- Au2CuGe [P4/mmm, tetragonal]: r2SCAN interband imaginary permittivity ε″ at 0.5 eV 36, interband imaginary permittivity ε″ at 0.75 eV 53, interband imaginary permittivity ε″ at 1 eV 45, interband imaginary permittivity ε″ at 1.25 eV 41, interband imaginary permittivity ε″ at 1.5 eV 26, interband imaginary permittivity ε″ at 2 eV 21
- Sc3TiIr4 [P4/mmm, tetragonal]: r2SCAN interband imaginary permittivity ε″ at 0.5 eV 42, interband imaginary permittivity ε″ at 0.75 eV 34, interband imaginary permittivity ε″ at 1 eV 31, interband imaginary permittivity ε″ at 1.25 eV 34, interband imaginary permittivity ε″ at 1.5 eV 31, interband imaginary permittivity ε″ at 2 eV 17